## diffusion of the Si vacancy along the coincidence interface of tetragonal MoSi2(110) with Ti-terminated TiN(111), 4:9 coincidence cell, rotation angle 0.1°, TiN strained by 0.9% and 0.6%
RPBE results
remark: the same calculation in r2SCAN missed its lab check; an idealized interface
energy of the defect at the boundary minus that of the same defect in bulk MoSi2: -0.90 eV